crystal	space group	case	method	remark	result
Sb4Sn3Ge5	#3	-	GGA-PBEsol	doubtful: the cell and its end members may not have kept one structure	SbSn2–SbGe2 mixing energy (P2 endmembers as reference) 12.46 meV per atom
Sn2Au2CuMn3	#38	-	GGA-PBE	-	atomic volume 16.9 Å3/atom
CoRuGeSi	#4	-	r²SCAN	-	density of electronic states g(E) within roughly 0.2 eV on either side of the Fermi level 0.091 states/eV per atom; spin polarisation in the vicinity of the Fermi level 22.18 %; largest local magnetic moment (spin contribution) 1.058 Bohr magnetons
Ta2AsP	#44	neutral Ta-site vacancy (next to 4 As and 2 P), 36-atom cell	GGA-PBEsol	-	average outward displacement of the defect's nearest neighbors -0.077 angstrom; largest atomic shift in the host crystal 0.095 angstrom
Te	-	(0001) film, about 8 Å thick	GGA-PBE	-	work function Φ 4.90 eV
LaScO3	P3m1	-	r²SCAN	-	highest zone-center phonon frequency of the computed cell 681.0 1/cm
Cu3Li	#139	neutral Cu-site vacancy (site 2 of 2), 32-atom cell	GGA-PBE	-	density of electronic states g(E) within roughly 0.4 eV on either side of the Fermi level 0.323 states/eV per atom
hcp Pd	P63/mmc	(0001) surface, 18.5 Å film	GGA-PBE	-	mean nearest-neighbour distance 2.768 angstrom; film thickness measured between the outermost atomic centers 16.19 angstrom; shortest interatomic distance 2.768 angstrom
BiSbS3	#12	two-dimensional (2D) nanosheet, 1 layer	PBE+D3(BJ)	-	mean nearest-neighbour distance 2.548 angstrom; out-of-plane distance between the outermost atoms 6.489 angstrom; a 3.829 angstrom; b 14.12 angstrom
wurtzite CdSe	P63mc	(10-10) surface, 7.6 Å film	GGA-PBE	-	surface energy 0.24 J m-2
Au2K2GeSe4	#70	-	HSE06@PBE	-	computed bandgap 1.98 eV
Ni2B	I4/mcm	-	GGA-PBE	-	density of electronic states g(E) within roughly 0.4 eV on either side of the Fermi level 0.623 states/eV per atom
Ge3Si3N8	#6	neutral Si-site vacancy (site 3 of 3), 28-atom cell	revPBE+D3(BJ)	-	largest local magnetic moment (spin contribution) 0.587 Bohr magnetons
HfTi3O8	I-42m	-	GGA-PBEsol	-	mean high-frequency relative permittivity 7.069; n_∞ (orientational average) 2.659; extraordinary minus ordinary refractive index -0.341
TiHfN	#65	-	AM05	-	density of electronic states g(E) within roughly 0.2 eV on either side of the Fermi level 0.453 states/eV per atom
Cd2Zn2Se3S	Fmm2	-	PET-OMat-S (machine-learned potential)	-	atomic volume 25.7 Å3/atom